Computed values

When a (101)-oriented surface of Ti-Co-Pd compound Ti2Co2Pd (No. 127) (6.6 Å film) is calculated with DFT-HSE06, the DOS within ~0.2 eV of E_F is 0.373 states/eV per atom.

We ran DFT-r2SCAN on a (100)-oriented surface of S5Sc5Se (No. 12) (5.5 Å film) and found that its DOS within ~0.2 eV of E_F is 0.379 states/eV per atom.

When a (010) thin film of Cr-Rh compound CrRh2 (about 14 Å thick ({10-10} on the underlying hexagonal axes), with Ir for the outermost Rh) is calculated with HSEsol, the DOS within ~0.2 eV of E_F is 0.891 states/eV per atom.

We ran DFT-r2SCAN on a (100)-oriented surface of Au-In-Bi compound AuIn6Bi2 (No. 10) (13.4 Å film) and found that its DOS within ~0.2 eV of E_F is 0.395 states/eV per atom.

We ran DFT-r2SCAN on a (10-10)-oriented surface of FeCoSi (iron cobalt silicide) (No. 189) (20.3 Å film) and found that its DOS within ~0.2 eV of E_F is 0.491 states/eV per atom, its spin polarization P close to the Fermi level is -49.54 % and its highest spin magnetic moment among all atomic sites is 2.852 μB.

We ran SG4 on a (10-11)-oriented surface of Ag-Cu compound AgCu8 (No. 148) (3.8 Å film) and found that its DOS within ~0.2 eV of E_F is 0.327 states/eV per atom.

We ran DFT-HSE06 on the (100) surface of TiRh2Si (I4/mmm) (7.8 Å film) and found that its DOS within ~0.2 eV of E_F is 0.407 states/eV per atom.

We ran DFT-r2SCAN on a (001)-oriented surface of SrN (strontium nitride) (No. 12) (19.9 Å film) and found that its DOS within ~0.2 eV of E_F is 0.575 states/eV per atom.

We ran DFT-r2SCAN on the (100) surface of CaAg2Ga (Pnma) (11.6 Å film) (remark: doubtful) and found that its DOS within ~0.2 eV of E_F is 0.369 states/eV per atom.

When a (010)-oriented surface of CCrMoSi2Y2 (No. 8) (9.3 Å film) is calculated with r²SCAN+rVV10, the DOS within ~0.2 eV of E_F is 0.441 states/eV per atom.

We ran vdW-DF3-opt1 on a (110)-oriented surface of Heusler InPd2Sc (No. 225) (4.6 Å film) and found that its DOS within ~0.2 eV of E_F is 0.575 states/eV per atom.

When a (100)-oriented surface of CNO2Sc4 (No. 139) (9.0 Å film) is calculated with MS1, the DOS within ~0.2 eV of E_F is 0.162 states/eV per atom.

We ran r²SCAN+D3(BJ) on a two-dimensional (2D) nanosheet of PdZrMoSe6 (palladium zirconium molybdenum selenide) (No. 8) (2 layers) and found that its DOS within ~0.2 eV of E_F is 0.262 states/eV per atom.

When a (110)-oriented surface of C3N2Ti8 (No. 12) (15.4 Å film) is calculated with DFT-r2SCAN, the DOS within ~0.2 eV of E_F is 0.662 states/eV per atom.

We ran DFT-HSE06 on a (001)-oriented surface of Y-Au compound YAu2 (No. 139) (8.9 Å film) and found that its DOS within ~0.2 eV of E_F is 0.686 states/eV per atom.

We ran DFT-PBEsol on a (010)-oriented surface of Al2CuGaHf3Rh2 (No. 38) (12.4 Å film) and found that its DOS within ~0.2 eV of E_F is 0.601 states/eV per atom.

When a (001)-oriented surface of ScTe2 (scandium telluride) (No. 71) (13.5 Å film) is calculated with DFT-r2SCAN (remark: doubtful), the DOS within ~0.2 eV of E_F is 0.418 states/eV per atom.

When Pd3Se2 (palladium selenide) (No. 155) is calculated with DFT-HSE06, the DOS within ~0.2 eV of E_F is 0.298 states/eV per atom.

When fcc Ag is calculated with DFT-PBEsol, the DOS within ~0.2 eV of E_F is 0.262 states/eV per atom and the Fermi-surface average of v_F is 14.17 10⁵ m/s.

We ran r²SCAN+SOC on the (001) surface of Ta4NbC5 (I4/m) (6.7 Å film) and found that its DOS within ~0.2 eV of E_F is 0.311 states/eV per atom.

When the (110) surface of TiMo3 (Fm-3m) (6.6 Å film) is calculated with DFT-PBEsol, the DOS within ~0.2 eV of E_F is 1.182 states/eV per atom.

When Ag5Se4 (silver selenide) (No. 87) is calculated with vdW-DF-C09, the DOS within ~0.2 eV of E_F is 0.480 states/eV per atom.

We ran DFT-PBEsol on a (10-10)-oriented surface of PPd6Sb2 (No. 189) (6.0 Å film) and found that its DOS within ~0.2 eV of E_F is 0.383 states/eV per atom.

When a (11-20)-oriented surface of BaCuSi (barium copper silicide) (No. 187) (6.2 Å film) is calculated with DFT-r2SCAN, the DOS within ~0.2 eV of E_F is 0.653 states/eV per atom.